TASK run on Zn_Al near the a-Al2O3/a-InGaZnO4 interface, z = 5.0 Å into a-Al2O3 (z = 0 at interface 1), bonding neighbors: 5 O (remark: one site in one model; the glass itself may hold the carrier; not converged with the cell's size; the same calculation in HSE06 missed its lab check) finished: Fermi level above the amorphous InGaZnO4 VBM at which charge states 0 and -1 have equal formation energy = 0.60 eV
TASK run on substitutional C on the O site plus added H near the a-SiO2/a-InGaZnO4 heterointerface (interface model 2), 6.6 Å into the a-InGaZnO4 from interface 1 (remark: one site in one model; a metastable level in HSE06; the glass itself may hold the carrier; the passivant doesn't stay bonded at the defect; a nearby site is lower; a lower state of another sort isn't counted; includes a wider rearrangement of the stack; an unsure charge correction; its depth differs with its charge; the same calculation in HSE06 missed its lab check) finished: Fermi level above the amorphous InGaZnO4 VBM at which charge states +7 and +5 have equal formation energy = 2.29 eV